Q: What does LAK give for AlB₇Sb₈ (space group Imm2) (remark: doubtful: it includes the strain energy of another functional's geometry)?
A: The energy of mixing from AlSb and BSb in the P42/mnm structure is 106.9 meV/atom.